1. 2H-aluminium nitride, (Ge_{Al} + Ca_{Al}) complex, charge -1, spin 1/2, about C1 symmetry, nucleus: Al with 4 N at 1.88 to 1.90 Å, 5.15 Å from the atom with the most spin: HSE06 (remark: this charge is never the stable one; the isotropic part lacks core polarization) ²⁷Al principal hyperfine constant A_ii (smallest in magnitude) 14.0 MHz, ²⁷Al principal hyperfine constant A_ii (middle in magnitude) 14.1 MHz, largest-magnitude principal value of the ²⁷Al hyperfine tensor 15.6 MHz